1. addition OsO4(g) + H2S(g) → OsO3(OH)(SH)(g): ωB97M-V//ωB97X-D3(BJ) Eckart tunneling factor at the highest transition state (100 °C) 6.2, Eckart tunneling factor at the highest transition state (200 °C) 2.8, Eckart tunneling factor at the highest transition state (300 °C) 2, Eckart tunneling factor at the highest transition state (400 °C) 1.6
2. reaction Ru(CH2CHCH2)2(cod)* → Ru(CH2CHCH2)(cod)* + CH2CHCH2* on Ru(0001) precovered with 10.1 H per nm², 1.59 nm² cell, cod: 1,5-cyclooctadiene: RPBE//rev-vdW-DF2 (remark: the search may have missed a lower arrangement of the layer; the reactant is unbound in this method, so this means little) activation barrier from the adsorbed reactant 0.63 eV
3. Si-Ge bond oxidation in an aqueous medium with H2O2 as the oxidizing agent (SiGe represented by a Si(OH)3-Ge(GeH3)3 cluster), 3 additional explicit water molecules, 1 M etchant, stepwise oxidation: LC-ωPBE-D3(BJ)/SMD//B3LYP-D4 (remark: this method missed its lab check; in ωB97M-V/SMD it lies below a neighboring minimum, so is no barrier from that side) Gibbs energy of the first transition state relative to the separated reactants (Si-O forms and H transfer, 25 °C) 68.3 kJ/mol
4. Ca adatom on a free-standing 1H-WSe2 monolayer with a nearest-neighbour Se divacancy in the top layer: rev-vdW-DF2 on r2SCAN+rVV10 geometries (remark: not checked against measurements; assumes that the spin changes freely) barrier to pass through the sheet from where it lands (from above) 4.99 eV, barrier to pass through the sheet from where it lands (from below) 3.79 eV
5. gas-phase reaction MoCl2I3 + HI → MoClI4 + HCl: CCSD(T)//ωB97X-D3(BJ) (remark: the same calculation in ωB97M-V missed its lab check on transition metals' reaction enthalpies) reaction enthalpy at 298 K -17.1 kJ/mol
6. gas-phase ion-pair formation e⁻ + ScCl3(PMe3) → ScCl3⁻ + PMe3⁺ + e⁻: ωB97M-V//ωB97X-D3(BJ) (remark: not checked against measurements) thermochemical threshold energy at 0 K 7.41 eV
7. wurtzite gallium(III) nitride, Rh interstitial defect (Rh_i), charge +1, spin 1, about C3v symmetry, nucleus: Ga with 4 N at 1.84 to 2.13 Å and 1 Rh at 2.30 Å, 2.3 Å from the atom with the most spin, mean of 3 alike: r2SCAN on HSE06 geometries (remark: the isotropic part lacks core polarization; in a test radical the isotropic part was over 25% off the all-electron value) isotropic ⁶⁹Ga hyperfine coupling a -30.7 MHz, axial ⁶⁹Ga hyperfine coupling b (A∥ = a + 2b) 1.35 MHz
8. O interstitial defect near the Al2O3–Al0.25Ga0.75N(0001) interface, 5.9 Å into the Al0.25Ga0.75N from interface 1, the Ga face, (0001), of Al0.25Ga0.75N against Al2O3, bonded to 1 Al + 3 Ga at charge +2, bonded to 1 Al + 2 Ga at charge -2: TASK (remark: one site in one model; includes a wider rearrangement of the stack; the defect moves or rebonds away from this site; the same calculation in HSE06 missed its lab check) transition level above valence band of Al0.25Ga0.75N (+2/0) 1.18 eV
9. Q³ α-cristobalite SiO2(101) surface (4.9 SiOH nm⁻²), loss peak (mostly the bend of OH bonded to Al and Si) in the infrared difference spectrum (after less before, reacting groups only, field normal to the surface, 20 cm-1 line width) of the step Al-O-H* + Hf(NMe2)4 → Al-O-Hf(NMe2)3* + HNMe2 (earlier: AlMe3 monomer binds at O-H and loses Me as CH4, then H2O replaces the grafted group's Me with OH, releasing CH4 (twice)), lateral cell size 1.6 nm²: r2SCAN+rVV10 (remark: not checked against measurements; the product may have lower forms) infrared intensity lost (per cell, as that of one line of the same height) 190 km/mol
10. copper [#225], ordered alloy formed by replacing 1 out of every 16 Cu atoms with Pb, charge-neutral Cu15Pb supercell (Im-3m) under uniaxial tensile stress along [110]: RPBE true tensile stress (at 1% tensile strain) 0.87 GPa, true tensile stress (at 2.5% tensile strain) 1.90 GPa, true tensile stress (at 5% tensile strain) 2.84 GPa, true tensile stress (at 6.2% tensile strain) 3.05 GPa, true tensile stress (at 6.9% tensile strain) 3.11 GPa, true tensile stress (at 7.5% tensile strain) 3.06 GPa
11. hydroxylated anatase TiO2(001), with 4.7 terminal OH per nm², O atom (in F2HOTi; bonded to H and Ti, and to Ti of the surface; donating an H bond to O) of the adsorbed product of the step O-TiF3* + H2O → O-TiF2(OH)* + HF (earlier: TiF4 binds at O-H and loses F as HF), coverage 0.78 per nm²: HSE06 ΔSCF on r2SCAN+rVV10 geometries (remark: not checked against measurements; the real surface's full reconstruction is left out; the product may have lower forms) core-level O 1s binding-energy shift (relative to O bonded to 2 H in gaseous H2O) -3.09 eV
12. bare Cu2O(111), surface Cu atom (bonded to O, and to Cl of the adsorbate; 0.7 Å below the adsorbate-free surface's top heavy atom; Cu-O 1.89 Å, Cu-adsorbate Cl 2.24 Å) beside reacted SiCl4 (split into Cl3Si (on Cu and O) and Cl (on Cu)), coverage 0.81 per nm²: PBEsol ΔSCF on r2SCAN+rVV10 geometries (remark: its lab check passed, but had no case like this; another termination may be more stable; the surface is metastable, as it has a lower form; includes a rearrangement of the slab; other products may be lower; less sure for a transition metal in a compound) core-level Cu 2p3/2 binding-energy shift (relative to the substrate's own line) 0.41 eV
13. bare Ag(111), ordered monolayer of the thiol C6HF5S (R-SH → RS* + ½ H2, R = pentafluorophenyl), 3.47 molecules per nm², 2 per cell: rev-vdW-DF2 (remark: this kind of calculation missed its lab check; without the metal adatoms that real thiolates bind; such changes were mostly too negative) change in work function on coating 0.91 eV
14. Ta2AlC [#194], vacancy-mediated Re diffusion, Al-site substitutional–vacancy pair, vacancy also on the Al site: RPBE on r2SCAN geometries (remark: not checked against measurements) solute-vacancy binding energy (positive if they attract) 0.04 eV
15. HfO2/SiO2/Si(001), O atom (bonded to 1 Si at 1.69 Å and 3 Hf at 2.31 to 2.53 Å; 4.6 Å from the defect's centre; 1.1 Å into the amorphous HfO2 from the SiO2/HfO2 interface nearest the channel's upper face) at an O vacancy (charge +2; 0.1 Å into the amorphous SiO2 from the SiO2/HfO2 interface nearest the channel's upper face) in a stack: HSE06 ΔSCF (remark: atoms' shifts narrowly missed their lab check; one small model of the interface; includes a wider rearrangement of the stack; a final state kept from drawing electrons into an empty level; includes this model's interface dipole) core-level O 1s binding-energy shift (relative to the mean line inside the amorphous SiO2 on the channel's upper face without the defect) 0.13 eV
16. 3C-SiC [F-43m], F on C's site, charge +2, 1 unpaired electron, no free-carrier scattering, 1e20 defects/cm³: PBEsol (partly with r2SCAN force constants) + T-matrix and Boltzmann transport (remark: the same calculation in r2SCAN missed its lab check on dopants that give free carriers; the defect's scattering is probably a little low; leaves out scattering by the defect's spin or reorientation; may not be converged in the phonon mesh; from a small supercell, whose images affect the defect strongly; rough, as an atom is too loosely held to be harmonic) lattice thermal conductivity at 300 K (with only the defect's force-constant change) 181 W/(m K)
17. gaseous InMe2Et, name: ethyldimethylindium: G0W0@ωB97X-D3(BJ)//ωB97X-D3(BJ) binding energy of occupied level 1 (counted from the highest, with levels of like energy grouped) 8.8 eV
18. amorphous 2:1:2 indium-gallium-zinc oxide, O atom (bonded to 2 In, 1 Ga and 1 Zn; 2.88 Å from the defect) at interstitial H (charge +1; as a hydroxyl; nearest metals In at 2.5 Å, In at 2.5 Å, In at 2.7 Å, Zn at 3.0 Å and In at 3.3 Å): HSE06 on r2SCAN geometries (remark: such values missed their lab check; a learned potential made the glass) quadrupole coupling C_Q of ¹⁷O -2.68 MHz
19. second transition state in the aqueous cleavage of the Ge-O bond of Ge(OH)3-OSiH3 (a cluster model of SiGe's oxide) by F⁻, 2 further explicit waters, etchant at 1 mol/L, associative path; at this point: Ge-O breaks: B3LYP-D4/C-PCM Ge-O distance (bond to the leaving group) 2.733 Å, magnitude of the imaginary frequency 94 cm-1
20. polar orthorhombic HfO2 (No. 29) with 3.12% of the anions replaced by N and 1.56% of the O sites vacant to balance charge, epitaxially constrained to the polar phase's 0% biaxially strained (001) plane, in its own most stable orientation, Hf32O61N2 cell: r2SCAN+rVV10 volume per cation site 33.21 Å³, mean in-plane stress (positive if tensile) 0.0 GPa
21. cubic yttrium(III) oxide, interstitial Ti diffusion, path: the lowest for long-range travel, charge +2: DFT-r2SCAN (remark: a rival form or path lies close; the supercell may bias an open shell's anisotropy; a doubtful electronic state; it may have changed its form; not checked against measurements) migration barrier at +2% biaxial strain in the (001) plane in the most favourable orientation 1.702 eV
22. germanium vacancy (V_Ge) near the interface of SiO2 with (001)-oriented Si0.5Ge0.5 biaxially strained to match silicon, 6.4 Å into Si0.5Ge0.5 from interface no. 1, site having 2 Ge and 2 Si atoms as bonding partners: TASK (remark: one site in one model; a nearby site is lower; a lower state of another sort isn't counted; the same calculation in HSE06 missed its lab check) transition level above valence band of Si0.5Ge0.5 (0/-1) 0.09 eV, transition level above valence band of Si0.5Ge0.5 (-1/-2) 0.43 eV
23. gaseous Zr(OiPr)2, name: diisopropoxozirconium: G0W0@ωB97X-D3(BJ)//ωB97X-D3(BJ) (remark: not checked against measurements; a ground state's spin is unsure; spin-contaminated) binding energy of occupied level 19 (counted from the highest, with levels of like energy grouped) 37.0 eV
24. the reaction CH3I* → CH3* + I* on Pt(111): harmonic transition-state theory on r2SCAN+rVV10//rev-vdW-DF2 (remark: the same calculation in rev-vdW-DF2 missed its lab check on barriers) log10 of the forward rate constant in s⁻¹ (200 °C) 7.4, log10 of the forward rate constant in s⁻¹ (300 °C) 8.3, log10 of the forward rate constant in s⁻¹ (400 °C) 9.0, log10 of the backward rate constant in s⁻¹ (300 °C, per site at unit coverages) -5.0, log10 of the reaction probability per collision from the gas (300 °C) 0.0
25. unsupported (010) nanosheet comprising 6 cationic layers of orthorhombic Pca21-HfO2, c-polar, 2×1 surface cell (53 Å²), clean faces, 2 Y_Hf + 1 V_O, in the middle of the film: one-shot HSE06 on r2SCAN+rVV10 orbitals and geometries (remark: not checked against measurements; includes the doped film's leaving its phase; the k-mesh can miss a band edge) ionisation energy (face with the higher vacuum level before doping) 8.62 eV, ionisation energy (face with the lower vacuum level before doping) 8.97 eV, electron affinity (face with the higher vacuum level before doping) 3.45 eV, electron affinity (face with the lower vacuum level before doping) 3.80 eV, theoretical band gap (counting any surface states) 5.17 eV
26. Al2Lu [Fd-3m], interstitial N next to a vacancy of Al: r2SCAN + defect scattering theory (remark: not checked against measurements) residual resistivity in the dilute limit 46.0 μΩ cm per at.%
27. the gas-phase abstraction Al(C2H5)3 + H → Al(C2H4)(C2H5)2 + H2: transition-state theory with Eckart tunneling on PW6B95-D3(BJ)//ωB97X-D3(BJ) log10 of the rate constant in cm³ molecule⁻¹ s⁻¹ (100 °C, high-pressure limit) -10.0, log10 of the rate constant in cm³ molecule⁻¹ s⁻¹ (200 °C, high-pressure limit) -10.2, log10 of the rate constant in cm³ molecule⁻¹ s⁻¹ (300 °C, high-pressure limit) -10.3, log10 of the rate constant in cm³ molecule⁻¹ s⁻¹ (400 °C, high-pressure limit) -10.3
28. clean Ir(111), C atom (bonded to 3 H and C; C-C 1.51 Å; one of 2 alike) of intact adsorbed Ir(acac)3, at a coverage of 0.63/nm²: RPBE ΔSCF on r2SCAN+rVV10 geometries (remark: its lab check passed, but had no case like this) core-level C 1s binding energy (from the Fermi level, calibrated to one measured line) 284.14 eV
29. amorphous 4:1:1 indium-gallium-zinc oxide, O atom (of a hydroxyl; neighbours In at 2.14 Å (which has 5 O), Zn at 2.21 Å (4 O), In at 2.27 Å (6 O); H at 0.984 Å; 0.98 Å from the defect) at interstitial H (charge -1; as a hydroxyl; nearest metals In at 2.4 Å, Ga at 2.5 Å, In at 2.5 Å, In at 2.6 Å and Zn at 2.7 Å): HSE06 ΔSCF on r2SCAN geometries (remark: a learned potential made the glass; it may ionize in a larger cell; metals trap two of the electrons, and in HSE06 such forms are almost never as stable as charge +1; includes a lasting rearrangement of the glass; without the cell's charged background, about 0.2 eV higher per unit of positive charge) core-level O 1s binding-energy shift (relative to its element's mean in the defect-free film) 1.94 eV
30. O interstitial near the amorphous HfO2/amorphous SiO2 interface, z = 5.3 Å into a-HfO2 (z = 0 at interface 1), nearest bonded atoms 2 O at q = +2 and 3 Hf at q = -2: DFT-HSE06 (remark: one site in one model) net spin moment (charge state -1) 1 μB, length of the O atom's shortest bond, to Hf (charge state -1) 2.103 Å, intrinsic atomic orbital (IAO) charge of the O atom (charge state -1) -0.61 e, largest Hirshfeld spin of one atom, on O (charge state -1) 0.49 μB
31. the aqueous oxidation of the Cd-S bond of Cd(OH)(H2O)2-SH (a cluster model of CdS) by H2O2, 3 further explicit waters, etchant at 1 mol/L, a second alternative to the lowest path found, multistep oxidation: LC-ωPBE-D3(BJ)/SMD//B3LYP-D4 (remark: this method missed its lab check; a structure keeps a stray imaginary mode; the metal has fewer neighbors than in many solids, so may react far more easily than its film; the metal may hold too few waters; ωB97M-V's barriers on metals are below measured ones) Gibbs energy barrier at 25 °C (largest rise from the reactants or any minimum reached first) 161.2 kJ/mol
32. one Sc atom on free-standing monolayer 1T-ZrS2 with two S vacancies, one in each face and as close as they can be: RPBE on r2SCAN+rVV10 geometries (remark: the same calculation in r2SCAN+rVV10 missed its lab check; includes a lasting relaxation of the sheet; the empty opening is metastable; a lower state that displaces an atom of the sheet isn't counted) binding energy (at its deepest site, against the free atom, positive if bound) 4.42 eV, energy relative to an adatom on the pristine sheet (at its deepest site) -0.01 eV